BeVSi2O6 (C2/c, #15) by r2SCAN+U shifted to the HSE06 gap → refractive index at 589 nm (along a) 1.69, refractive index at 589 nm (along b) 1.70, refractive index at 589 nm (perpendicular to the ab plane) 1.72
RbBa2PuBr8 (Pmmm, #47) by r2SCAN+rVV10 shifted to the HSE06 gap → refractive index at 589 nm (along a) 1.78, refractive index at 589 nm (along b) 1.79, refractive index at 589 nm (along c) 1.79
PbTe (lead(II) telluride) (P63/mmc, #194) by r2SCAN+rVV10 shifted to the HSE06 gap → refractive index at 589 nm (across c) 4.56, refractive index at 589 nm (along c) 8.14 [observed: PbTe (Fm-3m): refractive index = 5.5 (at 10600 nm, 298 K), refractive index = 5.5 (infrared)]
SrSnO3 (strontium tin oxide) (R-3c, #167) by r2SCAN shifted to the HSE06 gap → refractive index at 589 nm (across c) 1.97, refractive index at 589 nm (along c) 1.94
KEuCuH4 (P21/m) by r2SCAN shifted to the HSE06 gap → refractive index at 589 nm (nearly perpendicular to the ab plane) 2.05, refractive index at 589 nm (at 3° from a) 2.38, refractive index at 589 nm (along b) 2.39
TlLuMnSe3 (Cmcm, #63) by r2SCAN+rVV10 shifted to the HSE06 gap → refractive index at 589 nm (along a) 2.98, refractive index at 589 nm (along b) 2.85, refractive index at 589 nm (along c) 3.01
Co2AlO4 (Imma) by r2SCAN+U shifted to the HSE06 gap → refractive index at 589 nm (along a) 2.19, refractive index at 589 nm (along b) 2.22, refractive index at 589 nm (along c) 2.20
SbSe2 (C2/m, #12) by r2SCAN+rVV10 shifted to the HSE06 gap → refractive index at 589 nm (perpendicular to the ab plane) 3.84, refractive index at 589 nm (along b) 5.02, refractive index at 589 nm (along a) 5.61
Nd(SH)2Cl (P21/m) by r2SCAN shifted to the HSE06 gap → refractive index at 589 nm (at 19° from c) 2.11, refractive index at 589 nm (at 48° from a) 2.14, refractive index at 589 nm (along b) 2.15
CaRhF5 (C2/c) by r2SCAN shifted to the HSE06 gap → refractive index at 589 nm (along b) 1.58, refractive index at 589 nm (perpendicular to the bc plane) 1.60, refractive index at 589 nm (along c) 1.70
BaGaSb (P3m1) by r2SCAN+rVV10 shifted to the HSE06 gap → refractive index at 589 nm (across c) 4.29, refractive index at 589 nm (along c) 3.67
C2H2N4O12 (P21/c, #14) by r2SCAN+rVV10 shifted to the HSE06 gap → refractive index at 589 nm (at 46° from a) 1.60, refractive index at 589 nm (along b) 1.73, refractive index at 589 nm (at 39° from c) 1.76
CuAuAl2O4 (P-6m2, #187) by r2SCAN shifted to the HSE06 gap+SOC → refractive index at 589 nm (across c) 3.16, refractive index at 589 nm (along c) 2.27
Rb2UF6 (dirubidium uranium hexafluoride) (Immm, #71) by r2SCAN+U shifted to the HSE06 gap → refractive index at 589 nm (along a) 1.49, refractive index at 589 nm (along b) 1.49, refractive index at 589 nm (along c) 1.51 [observed: Rb2UF6 (phase not stated): refractive index = 1.487 (greatest principal value), refractive index = 1.477 (middle principal value)]
C28H32MnN10O8 (P-1, #2) by r2SCAN+rVV10 shifted to the HSE06 gap → refractive index at 589 nm (at 39° from c) 1.64, refractive index at 589 nm (at 53° from a) 1.68, refractive index at 589 nm (at 34° from b) 1.77
TlICl (I4/mmm) by r2SCAN shifted to the HSE06 gap+SOC → refractive index at 589 nm (across c) 2.10, refractive index at 589 nm (along c) 3.22
MgMoF5 (P21/c, #14) by r2SCAN+U shifted to the HSE06 gap → refractive index at 589 nm (nearly perpendicular to the bc plane) 1.53, refractive index at 589 nm (at 5° from c) 1.54, refractive index at 589 nm (along b) 1.55
K2NaBO3 (C2, #5) by r2SCAN shifted to the HSE06 gap → refractive index at 589 nm (at 35° from c) 1.54, refractive index at 589 nm (along b) 1.58, refractive index at 589 nm (at 24° from a) 1.58
FeBrCl (Cmc21, #36) by r2SCAN+U+rVV10 shifted to the HSE06 gap → refractive index at 589 nm (along a) 2.07, refractive index at 589 nm (along b) 2.03, refractive index at 589 nm (along c) 1.96
Hg3HfO2F6 (R-3m, #166) by r2SCAN+rVV10 shifted to the HSE06 gap → refractive index at 589 nm (across c) 1.95, refractive index at 589 nm (along c) 1.72
ScNbPd2Sn2 (Pmn21, #31) by r2SCAN shifted to the HSE06 gap → refractive index at 589 nm (along a) 5.69, refractive index at 589 nm (along b) 4.66, refractive index at 589 nm (along c) 4.76
Sr2YF8 (P-1, #2) by r2SCAN shifted to the HSE06 gap → refractive index at 589 nm (at 34° from b) 1.55, refractive index at 589 nm (at 56° from b) 1.57, refractive index at 589 nm (at 35° from c) 1.94
Li(NH3)BH4 (monoammine lithium borohydride) (Pnma, #62) by r2SCAN+rVV10 shifted to the HSE06 gap → refractive index at 589 nm (along a) 1.49, refractive index at 589 nm (along b) 1.51, refractive index at 589 nm (along c) 1.50
RbU2O5F (P4/mmm) by r2SCAN+U shifted to the HSE06 gap → refractive index at 589 nm (across c) 2.04, refractive index at 589 nm (along c) 1.85
Cs3Pr2TmS6 (C2/m) by r2SCAN+rVV10 shifted to the HSE06 gap → refractive index at 589 nm (perpendicular to the ab plane) 2.22, refractive index at 589 nm (along b) 2.31, refractive index at 589 nm (along a) 2.32
Li3RaAs2 (C2/m, #12) by r2SCAN shifted to the HSE06 gap → refractive index at 589 nm (along b) 3.11, refractive index at 589 nm (at 9° from a) 3.16, refractive index at 589 nm (nearly perpendicular to the ab plane) 3.68
Na2TlPuO6 (P21/c, #14) by r2SCAN shifted to the HSE06 gap → refractive index at 589 nm (nearly perpendicular to the bc plane) 2.29, refractive index at 589 nm (at 5° from c) 2.34, refractive index at 589 nm (along b) 2.39
LiYCr2O8 (I-4m2, #119) by r2SCAN shifted to the HSE06 gap → refractive index at 589 nm (across c) 2.18, refractive index at 589 nm (along c) 2.31
Nd2(C3H2O6)3·6H2O (R32, #155) by r2SCAN+rVV10 shifted to the HSE06 gap → refractive index at 589 nm (across c) 1.57, refractive index at 589 nm (along c) 1.53
Na3Cu(CO3)(PO4) (P21/m, #11) by r2SCAN shifted to the HSE06 gap → refractive index at 589 nm (at 20° from a) 1.57, refractive index at 589 nm (at 5° from b) 1.63, refractive index at 589 nm (at 22° from c) 1.65
Ca3TeSe2 (Immm, #71) by r2SCAN+rVV10 shifted to the HSE06 gap → refractive index at 589 nm (along a) 2.46, refractive index at 589 nm (along b) 2.45, refractive index at 589 nm (along c) 2.45
CsCaCrCl6 (P312, #149) by r2SCAN+U+rVV10 shifted to the HSE06 gap → refractive index at 589 nm (across c) 1.69, refractive index at 589 nm (along c) 1.68